Simulation summary

According to r2SCAN on HSE06 geometries, the lithium interstitial paired with an indium substitutional on hafnium in baddeleyite-type hafnium oxide (charge +1, spin 1/2, about C1 symmetry, nucleus: O with 2 Hf at 2.06 to 2.13 Å, 1 Li at 2.13 Å and 1 In at 2.15 Å, 4.95 Å from the atom with the most spin) (remark: in a test radical the isotropic part was over 25% off the all-electron value) has an isotropic hyperfine parameter a for ¹⁷O of -5.41 MHz and a ¹⁷O anisotropic HFCC A_aniso (A∥ = A_iso + 2A_aniso) of -4.68 MHz.
According to rev-vdW-DF2//r2SCAN+rVV10, the reaction Ti(NMe2)4 → Ti(NMe2)3* + NMe2* (dissociative adsorption) on bare Al(111) (1.10 nm² cell) (remark: not checked against measurements) has a pre-reaction adsorption energy, negative when bound of -1.31 eV and an energy of reaction, from isolated reactants to product of -1.13 eV.
At the RPBE on r2SCAN geometries level, Ir migration by the vacancy mechanism in V2N (space group P-31m) (on V's site, paired with a vacancy of V) (remark: the same calculation in r2SCAN missed its lab check) shows a diffusion activation energy at constant vacancy concentration of 2.06 eV.
According to rev-vdW-DF2, the band of the N-H stretch of hydrogen-bonded NH2 bonded to Ga (one mode per cell) at the reacting site after the step N-H* + HfCl4 → N-HfCl3* + HCl on (101̄0) face of GaN whose topmost Ga atoms each carry one NH₂ and whose topmost N atoms each carry one H (1.0 nm² surface cell) (remark: the product may have lower forms) has a harmonic wavenumber of 3158 1/cm.
According to r²SCAN, an additional B atom in a-WSi₂ (in one cell, at the highest saddle of the easiest endless path, with nearby atoms Si 2.07, Si 2.10, Si 2.11, Si 2.16, W 2.18 Å away) (remark: a learned potential made the glass) has a net Bader charge of the boron atom of -1.26 e, a partial atomic volume Ω_B (rough estimate) of 6.7 Å³ and a Δr_max over all host atoms (found for Si) of 0.39 angstrom.
According to r2SCAN-D4//ωB97X-D3(BJ), the gas-phase dissociative electron attachment e⁻ + ScCp2(SH) → ScCp(SH)⁻ + Cp (remark: not checked against measurements; a ground state's spin is unsure) has a thermochemical threshold at 0 K of 3.61 eV.
At the r2SCAN+rVV10 level, a shorted metal-ferroelectric-metal structure of Pca2_1 Hf₀.₅Zr₀.₅O₂(001) with O-terminated RuO₂(100) as top and bottom electrodes (8 cation planes thick, ordered alloy, rutile RuO2 strained to fit the film, abrupt single-domain model, polarization counted from cubic fluorite, with 1/2 O removed for each outermost cation at its top interface, polarized toward the top interface, polarity named as it started, planes counted from the interface that the polarization points away from) (remark: not checked against measurements; the film didn't stay uniform, so its phase and any polarization are only the starting ones; the relaxation didn't fully converge; an electrode reconstructed) shows a layer-resolved out-of-plane cation–anion polar shift (cation layer 2) of -0.11 angstrom, a layer-resolved out-of-plane cation–anion polar shift (cation layer 3) of -0.10 angstrom, a layer-resolved out-of-plane cation–anion polar shift (cation layer 4) of -0.09 angstrom, a layer-resolved out-of-plane cation–anion polar shift (cation layer 5) of -0.09 angstrom, a layer-resolved out-of-plane cation–anion polar shift (cation layer 6) of -0.09 angstrom and a layer-resolved out-of-plane cation–anion polar shift (cation layer 7) of -0.08 angstrom.
According to DD-r2SCAN + one-dimensional multiphonon theory with HSE06 coupling, the oxygen interstitial paired with substitutional gold in diamond cubic silicon (total magnetic moment 0 μB for q = +1 and 1 μB for q = 0) (remark: such values missed their lab check badly, and real capture can be far faster) has a σp (direct multiphonon, 300 K, q = 0) of 1.4e-15 cm².
At the r2SCAN+rVV10//rev-vdW-DF2 level, AlCl₃* → AlCl₂* + Cl* on Sc-precovered Al/Sc-terminated Al₃Sc(111) (10.3 Sc/nm²) (supercell area of 1.16 nm²) (remark: the same calculation in rev-vdW-DF2 missed its lab check on clean surfaces' barriers; may include the slab's own magnetism; the program warned about an electronic state; an adsorbed state may be short-lived; it may split as it lands; the surface itself rearranges) shows an ETS − EIS, with the adsorbed reactant as initial state of 0.22 eV.
At the rev-vdW-DF2//r2SCAN+rVV10 level, the etch step (*O)3Si(OH) + HF(g) + HF(g) → (*O)2SiF(OH) + *OH + HF(g) (HF breaking the Si-O back bond, with a second HF as the proton's relay) on amorphous SiO₂ with an OH coverage of 4.1 nm⁻² (initial Si site coordination: 4 O at 1.59/1.61/1.64/1.65 Å, A_cell = 1.45 nm²) (remark: r2SCAN+rVV10 missed its lab check on barriers; a higher saddle may lie on the way; one patch of a glass that a learned potential made; one site of one small amorphous model; the saddle covers only part of the step; the surface is metastable, as it has a lower form) shows a ΔE‡ relative to the adsorbed state of 1.28 eV.
At the RPBE//rev-vdW-DF2 level, the reaction HI* → H* + I* on Ru(0001) precovered with 2.9 PF3 per nm² (1.02 nm² cell) (remark: any barrier to entering the layer is left out; the saddle is mainly another motion than the bond's breaking) shows an Ea,app (from the gas-phase reactant) of -0.12 eV.
At the transition-state theory with Eckart tunneling on r2SCAN-D4//ωB97X-D3(BJ) level, the oxidative addition RhCl₃(g) + CH₃CH₂I(g) → Rh(C₂H₅)Cl₃I(g) (remark: the same calculation in ωB97M-V missed its lab check on rates; a ground state's spin is unsure; needs a change of spin, so may be far slower; another path, which needs no crossing of spins, may set the rate; may be far slower at low pressure; backside and radical paths weren't searched) shows a log10(k∞/cm³ molecule⁻¹ s⁻¹) at 100 °C on the triplet surface of -11.1, a log10(k∞/cm³ molecule⁻¹ s⁻¹) at 200 °C on the triplet surface of -11.7, a log10(k∞/cm³ molecule⁻¹ s⁻¹) at 300 °C on the triplet surface of -12.1 and a log10(k∞/cm³ molecule⁻¹ s⁻¹) at 400 °C on the triplet surface of -12.4.
At the DD-RSH-CAM level, a cadmium substitutional on scandium in ScAl₇N₈ (space group Cm, no. 8) (ordered alloy) (remark: this method missed its lab check on levels) shows an emission FWHM at 300 K for electron capture in charge state 0 of 0.57 eV.
At the HSE06 on r2SCAN geometries level, an O atom (bonded to 1 In and 3 Zn; 3.15 Å from the defect) at interstitial H (charge +1; as a hydroxyl; nearest metals Zn at 2.4 Å, Zn at 2.5 Å, In at 2.6 Å, In at 2.7 Å and In at 2.7 Å) in In-Zn-O in the amorphous phase (In:Zn at. ratio 1:3) (remark: such values missed their lab check; a learned potential made the glass) shows a NQCC C_Q for ¹⁷O of 2.80 MHz.
At the PBEsol + Landauer transport level, the Σ59 (553)[1-10] symmetric tilt grain boundary in rock-salt TiN (remark: the same calculation in r2SCAN missed its lab check on pure metals' clean boundaries) shows an area-specific resistance of 1.14 fΩ m², a mean electron reflectivity of 59.7 % and a ballistic Landauer conductance per unit area of 0.5254 ×10¹⁵ S/m².
At the r²SCAN level, a Ga vacancy near the interface between HfO₂ and GaAs(110) (depth 5.0 Å in GaAs from interface 2, the lower (110) GaAs face in contact with HfO₂, bonded to 4 As) (remark: one site in one model; one charge is only metastable; the defect moves or rebonds away from this site; a broken-symmetry spin state; the same calculation in HSE06 missed its lab check) shows an Et − Ev (0/-1), GaAs of -0.10 eV.
At the ωB97M-V/SMD//B3LYP-D4 level, the wet-etch step in which aqueous HF₂⁻ with NH₄⁺ cleaves the Ge-Ge bond of GeH₂(OH)-GeH₃ (cluster model of Ge) (direct mechanism with no adduct intermediate, 3 additional explicit waters, preformed etchant complex at 1 mol/L) (remark: this method missed its lab check) shows a relative electronic energy of the pre-reactive complex (separated reactants set to zero) of -27.3 kJ/mol, an electronic energy of the first transition state relative to the separated reactants (Ge-F forms, Ge-Ge breaks and 2 H transfers) of 77.4 kJ/mol, a ΔEel(INT, bond cleaved, new group on the central atom) vs. separated reactants of 68.1 kJ/mol, a second-step (H transfer) transition-state electronic energy relative to the reactants at infinite separation of 75.2 kJ/mol and a ΔE_elec of the product complex vs. separated reactants of -53.5 kJ/mol.
According to rev-vdW-DF2, an ordered monolayer of C6H6O (R-OH → RO* + ½ H2, R = phenyl) on bare Ir(111) (5.24 molecules per nm², 2 per cell) (remark: this kind of calculation missed its lab check; such tilts were far too large) has a mean tilt angle θ of the tails relative to the surface normal of 40.5 deg.
According to PBEsol on r2SCAN geometries, Ta migration by the vacancy mechanism in IrAl (space group Pm-3m) (on Al's site, paired with a vacancy of Al) (remark: not checked against measurements; may not be converged with the cell's size) has a solute–vacancy binding energy (positive = attractive) of 0.33 eV.
According to r2SCAN on HSE06 geometries, a carbon substitutional on oxygen in hexagonal lanthanum oxide (space group P3̄m1, no. 164) (charge 0, spin 1, on the O site with 6 La at a mean 2.73 Å, about C2h symmetry, nucleus: La with 6 O at 2.34 to 2.76 Å and 1 C at 2.79 Å, 2.79 Å from the atom with the most spin, mean of 4 alike) (remark: the isotropic part lacks core polarization) has an isotropic hyperfine constant a_iso of ¹³⁹La of 51.8 MHz and an anisotropic ¹³⁹La hyperfine coupling constant b (A∥ = a + 2b) of 14.1 MHz.
According to r²SCAN, a manganese substitutional on carbon in hafnium carbide (HfC) (space group Fm3̄m, no. 225) (remark: not checked against measurements) has a defect formation energy of dissolved Mn, carbon chemical potential from diamond, Mn from its bulk of 6.58 eV.
According to r²SCAN, an extra Pt atom in organosilicate glass (SiCOH) with CH₂ as a quarter of its bridges (charge -1, Fermi level at the gap centre, ⟨lowest-energy site⟩ averaged over the simulation cells) (remark: not checked against measurements; the glass is a bond-switching model) has a solution energy relative to bulk Pt of 4.01 eV and a solution energy relative to a free Pt atom of -1.66 eV.
At the TASK on r2SCAN geometries level, GaAs (F-43m) with Hf on 6.25% of the Ga sites (1.4×10²¹ cm⁻³) (periodic array of neutral dopants, at the undoped r2SCAN lattice, no spin-orbit coupling) (remark: not checked against measurements) shows a calculated centre of gravity of the majority-spin impurity band in the band gap above the top of the valence band of 1.73 eV, a calculated energy of the in-gap impurity band bottom in the majority-spin channel with respect to the valence band edge of 1.47 eV, a calculated height of the majority-spin in-gap dopant band top above the VB edge of 1.90 eV, a fractional occupation of the majority-spin impurity band in the band gap of 50 %, a Hf contribution to the majority-spin impurity band in the band gap of 64 % and a weight of the majority-spin in-gap impurity band on the neighbors of Hf of 4 %.
At the PBEsol on HSE06 geometries level, Ga on As's site next to Ga on As's site in zinc-blende GaAs (space group F-43m) (charge 0, spin 1, about Cs symmetry, nucleus: As with 4 Ga at 2.44 to 2.46 Å, 4.11 Å from the atom with the most spin, mean of 2 alike) (remark: the ground state is unsure; not a gapped ground state in this method) shows a quadrupole coupling constant e²qQ/h of ⁷⁵As of 13.6 MHz and a Voronoi spin population of the atom of 0.036 electrons.